ωB97X-D3(BJ) gives the gas-phase ligand exchange ReF6 + SiCl4 → ReClF5 + SiCl3F an interatomic distance R(Re-Cl) of the newly created bond in the first product of 2.24 angstrom, a Mayer bond order between the newly bonded Re and Cl atoms in the first product of 1.22, a Hirshfeld charge of Re in the first product of 0.84 e, a Si–F internuclear separation for the new bond in the second-listed product of 1.58 angstrom, a Mayer bond index for the Si-F bond formed in the second product of 1.18 and a charge on the silicon centre in the second product by Hirshfeld partitioning of 0.42 e.